Calculated properties

With TASK, we obtain for Sb on Si's site near the interface of SiO2 on the polar faces of 4H-SiC (1.3 Å into the 4H-SiC from interface 2, the C face, (000-1), of 4H-SiC against SiO2, at a site bonded to 4 C) (remark: one site in one model; a metastable level in HSE06; includes a wider rearrangement of the stack; not converged with the cell's size; the same calculation in HSE06 missed its lab check) an ε(0/-1) − E_VBM, 4H-SiC of 0.59 eV.